* Ga<sub>3</sub>Al<sub>5</sub>N<sub>7</sub>As in #160: DFT-LDA DOS near E<sub>F</sub> (about ±0.4 eV) 0.092 states/eV per atom
* ordered Hf<sub>0.5</sub>Zr<sub>0.5</sub>TiAs in #65: AM05 DOS near E<sub>F</sub> (about ±0.4 eV) 0.591 states/eV per atom